First-principles data

UV2O6 (space group P-31m), (11-20) surface, 9.9 Å film; PBEsol; maximum spin magnetic moment on a single atom: 1.179 Bohr magnetons
HfCuAl₅ (space group No. 123), Mn_{Cu} center, 1 in 4; PBEsol; DOS near E_F (about ±0.4 eV): 0.367 states/eV per atom
MgRuNiAl(110) surface (space group No. 216), 16.8 Å film; optB86b-vdW (remark: doubtful); DOS near E_F (about ±0.2 eV): 0.604 states/eV per atom
Zr₄Se₃Te₅ (space group No. 6), 2D sheet, 2 layers; r2SCAN+D3(BJ); average nearest-neighbour interatomic distance: 2.774 Å; thickness between the outermost atoms: 10.26 Å; avg. interlayer spacing: 6.598 Å
Hf₃RhCu₂Al₃ (space group No. 157), neutral Rh_{Al} center, 54-atom cell; HSE06; DOS near E_F (about ±0.4 eV): 0.505 states/eV per atom
Rb₂CoF₄(001) surface (space group No. 139), 20.5 Å film; BLYP; work function φ: 2.08 eV
A15 Nb3Al (space group Pm-3n), Au substituting for Al, 1 in 8; PBEsol; DOS near E_F (about ±0.4 eV): 1.188 states/eV per atom
Cr3Si-type V₃Ge; rMS-RPBEl; calculated E_gap: 0.00 eV; vs experiment: band gap 0 eV (A15, a metal, no gap)
AgCuAl₂S₄ (space group No. 121), Ga_{Al} center, 1 in 8; LDA; calculated largest eigenvalue gap in the neighborhood of the Fermi level: 0.954 eV; calculated HOMO-LUMO gap: 0.954 eV
Ti₄Mo₃(010) surface (space group No. 8), 7.9 Å film; r2SCAN+SOC; DOS near E_F (about ±0.2 eV): 1.122 states/eV per atom
Na3B20 (space group P2/m); r2SCAN+rVV10; DOS near E_F (about ±0.4 eV): 0.085 states/eV per atom
HfTiSi₄ (space group No. 51); PET-OMat-S (machine-learned potential); bulk modulus K: 127 GPa
MgZn4Se5 (space group I-4), neutral Se vacancy (next to 1 Mg and 3 Zn), 30-atom cell; HSE06; mean radial displacement of the defect's first coordination shell (positive outward): -0.233 Å; largest displacement of a host atom: 0.679 Å
LaH₆P₃O₁₂ (space group No. 143), Si_{P} center, 1 in 9; HSE06; ΔE_sub: 1.23 eV
H₃GaNF₃ (space group No. 5); LDA; calculated largest eigenvalue gap in the neighborhood of the Fermi level: 5.279 eV; calculated HOMO-LUMO gap: 5.279 eV
CsMg₂Cd₂As₃ (space group No. 47), neutral V_{As} center (4-fold site), 32-atom cell, from the pure elements; PET-OMat-S+D3(BJ) (machine-learned potential); formation enthalpy: 1.65 eV